Task: estimate the PET-MAD-S 1.6 (machine-learned potential) result for an orthorhombic Ti2Mo2CN(010) slab (Imm2, No. 44) (6.3 Å thick layer).
Answer: surface energy per unit area 2.26 J m-2

Q: What does PBEsol give for a cubic HgSnBi2(110) slab (Fm-3m, No. 225) (8.1 Å thick layer)?
A: The surface energy per unit area is 0.34 J m-2.

Q: What does HSE06 give for a rhombohedral RuRh2Pd(11-20) slab (R-3m, No. 166) (5.4 Å thick layer) (remark: doubtful: it includes the strain energy of another functional's geometry)?
A: The surface energy per unit area is 2.50 J m-2.

Task: estimate the SOGGA result for a monoclinic Ni3Te2Se4(110) slab (C2/m, No. 12) (10.8 Å thick layer) (remark: doubtful: it includes the strain energy of another functional's geometry).
Answer: surface energy per unit area 0.91 J m-2

Q: What does PET-OMAD-S (machine-learned potential) give for an orthorhombic RbAu2PSe4(010) slab (I222, No. 23) (12.0 Å thick layer)?
A: The surface energy per unit area is 0.09 J m-2.

Q: What does r2SCAN give for a rhombohedral KRhTe2(11-20) slab (R3m, No. 160) (10.2 Å thick layer)?
A: The surface energy per unit area is 0.53 J m-2.

Q: What does MS1 give for the (100) surface of Mg2Pd2In3 (C2/m) (4.6 Å film) (remark: doubtful: it includes the strain energy of another functional's geometry)?
A: The surface energy per unit area is 0.99 J m-2.

Task: estimate the HISS result for the (010) surface of PdAgS4 (P2/c) (11.6 Å film) (remark: doubtful: it includes the strain energy of another functional's geometry).
Answer: surface energy per unit area 0.14 J m-2

Task: estimate the r2SCAN result for a tetragonal MgZn2WN4(100) slab (I-42m, No. 121) (7.0 Å thick layer).
Answer: surface energy per unit area 2.36 J m-2

Q: What does PBEsol give for a cubic NaCrF6(001) slab (Fm-3m, No. 225) (8.1 Å thick layer)?
A: The surface energy per unit area is 0.08 J m-2.

Task: estimate the LDA result for an orthorhombic Ni6GaAl5(010) slab (Cmmm, No. 65) (18.3 Å thick layer) (remark: doubtful: it includes the strain energy of another functional's geometry).
Answer: surface energy per unit area 1.96 J m-2

Q: What does HSE12s give for a rhombohedral WPd4(10-11) slab (R-3m, No. 166) (4.8 Å thick layer) (remark: doubtful: it includes the strain energy of another functional's geometry)?
A: The surface energy per unit area is 1.72 J m-2.